First-principles data

| Compound | Space group | Method | Result | measured |
|---|---|---|---|---|
| HgMo2Te4 | P-3m1 | r²SCAN+rVV10 | formation energy -0.24 eV/atom | - |
| (101̄4) Nb₁₉Ge₅ surface | P3̄ | DFT (r2SCAN) | work function 3.83 eV | - |
| FeB-type hafnium monosilicide | Pnma | DFT (r2SCAN) | density 10.13 g/cm³; energy above competing phases -84 meV/atom; cohesive energy 6.37 eV/atom; states at Fermi level 0.19 per eV per atom | density 10.27 g/cm³ (FeB type) |
| CdZn₂TeI₂Br₂ | I4̄m2 | r²SCANh | computed least direct gap 2.64 eV; density 4.65 g/cm³; energy above competing phases 28 meV/atom | - |